Calculations on a substitutional Li impurity at the Cu site (site 1 of 4) in Mg<sub>3</sub>Cu<sub>8</sub>In [Cm] (1 out of 24) with GGA-PBEsol yield an a-axis lattice constant of 8.511 Å, a cell parameter along the b axis of 4.911 Å, a lattice constant c of 8.538 Å, an average distance from the impurity site to the 6 nearest atoms of 2.490 Å and a volumetric strain based on volume per atom of 0.375 %.
Calculations on a substitutional In impurity at the Se site in CaSeO<sub>3</sub> [P2<sub>1</sub>/c] (1 out of 8) with HISS (remark: doubtful) yield a computed largest energy gap near the Fermi level of 3.076 eV.
Calculations on a neutral native Y interstitial in Be<sub>2</sub>Y<sub>2</sub>SiO<sub>7</sub> [P-42<sub>1</sub>m] (48-atom supercell) with GGA-PBEsol yield a net μ<sub>spin</sub> per cell of 1 μB and a largest local spin magnetic moment μ<sub>spin</sub> of 0.189 μB.
With MS2, we obtain for a neutral La-site vacancy in CaLaPTe [R3m] (28-atom cell, μ<sub>i</sub> = μ<sub>i</sub>(pure element)) (remark: doubtful: it includes the strain energy of another functional's geometry) a defect formation energy of 7.31 eV.
Calculations on a substitutional Cl impurity at the F site (site 2 of 3) in CrF<sub>5</sub> [C2/c] (1 out of 30) with HSE (remark: doubtful: it includes the strain energy of another functional's geometry) yield a substitution energy E<sub>sub</sub> of 1.78 eV.
Calculations on a neutral P-site vacancy (site 8 of 8) in ordered In<sub>0.125</sub>Ga<sub>0.375</sub>Al<sub>0.5</sub>P [R3m] (48-atom supercell) with GGA-PBEsol yield a largest local spin magnetic moment μ<sub>spin</sub> of 0.072 μB.
Calculations on a substitutional I impurity at the Br site in Cs<sub>2</sub>AgBiBr<sub>6</sub> [I4/mmm] (1 out of 18) with MACE-MPA-0 (machine-learned potential) yield a substitution energy E<sub>sub</sub> of 0.48 eV.
With HSE03, we obtain for a (10-10) film of GdPdSb (thickness ≈ 8 Å, Pt substituted for the outermost Pd) a DOS within ~0.2 eV of E<sub>F</sub> of 0.290 states/eV per atom, a spin polarisation in the vicinity of the Fermi level of 39.20 % and a largest local spin magnetic moment μ<sub>spin</sub> of 7.200 μB.